First-principles data

Within PBEsol ΔSCF on r2SCAN+rVV10 geometries, a surface Hf atom (bonded to 6 O, and to O of the adsorbate; 1.6 Å below the adsorbate-free surface's top heavy atom) beside intact adsorbed (3-aminopropyl)triethoxysilane on hydroxylated monoclinic HfO2(-111), with 2.3 terminal OH and 2.3 bridging OH per nm² (coverage 0.76 per nm²) (remark: its lab check passed, but had no case like this; partly dissociated, with a bond stretched by over 18%; a bond of the surface opens; less sure for a transition metal in a compound) is found to have a ΔEB(Hf 4f7/2) relative to the substrate line of -0.14 eV.

A Hf atom (in C6H16HfN2; bonded to 2 N, and to 2 O of the surface) of the adsorbed product of the step O-Hf(NEtMe)3* + H → O-Hf(NEtMe)2* + HNEtMe (earlier: Hf(NEtMe)4 binds at O-H and loses NEtMe as HNEtMe) on α-cristobalite SiO2(101) with 4.9 single silanols per nm² (coverage 0.61 per nm²) was studied in PBEsol ΔSCF on r2SCAN+rVV10 geometries (remark: not checked against measurements; the product may have lower forms; about the mean of a spin-split line; less sure for a transition metal in a compound), where its Hf 4f7/2 core-level shift with respect to Hf bound to 4 N in gas-phase TEMAH equals 0.85 eV.